First-principles data

PET-MAD-S 1.6 (machine-learned potential) predicts that Cd substituting for Ga (site 1 of 4) in Ga6P2As3Sb in Pmm2 (1 in 12) has a ΔE_sub of 0.94 eV.
HSE06 gives the (001) facet of sodium rhenium fluoride NaReF₆ in Fm3̄m (8.4 Å film) (remark: doubtful) an electron affinity (EA) of 5.71 eV.
BEEF-vdW gives Mg substituting for Ti in ZrTiMoCu in F-43m (1 in 8) a N(E) within ~0.4 eV of EF of 0.753 states/eV per atom.
r²SCAN gives the (110) facet of neptunium diantimonide (NpSb₂) in Cmce (8.6 Å film) a N(E) within ~0.4 eV of EF of 0.625 states/eV per atom, a spin polarisation in the vicinity of the Fermi level of 39.51 % and a largest atomic spin magnetic moment of 3.985 μB.
LDA predicts that intermetallic Pd₂AgSn(110) surface in Fm3̄m (9.0 Å film) has a workfunction of 5.02 eV.
r²SCAN gives In substituting for Hf in Gd2Hf2O7 in Fd-3m (1 in 8) a calculated largest spacing between adjacent energy levels near the Fermi level of 3.821 eV and a calculated HOMO-LUMO energy gap ΔEHL of 0.000 eV.
SG4 predicts that Cu₂HgGeS₂Te₂(110) surface in Fmm2 (14.5 Å film) (remark: doubtful: the cells may differ in a second way, such as a distortion that only some of them made, so their differences needn't come from the stated change) has an ionization potential of 4.95 eV.
PET-OMAD-S (machine-learned potential) predicts that I substituting for S (site 3 of 3) in TiSn3S7Se in R3m (1 in 14) has a ΔE_sub of -0.17 eV.
r2SCAN+D3(BJ) gives the (110) facet of cadmium polonide (CdPo) in F4̄3m (11.8 Å film) a calculated energy gap of 0.89 eV.
PBEsol predicts that intermetallic PdNi₄(001) surface in C2/m (15.9 Å film) has a workfunction of 4.74 eV.
optB88-vdW predicts that intermetallic Cr₃Co(001) surface in Cmcm (8.0 Å film) (remark: doubtful) has a workfunction of 4.78 eV.
r²SCAN gives ZrNb₃C₂N₂(110) surface in P4/mmm (4.5 Å film) (remark: doubtful) a N(E) within ~0.2 eV of EF of 0.567 states/eV per atom.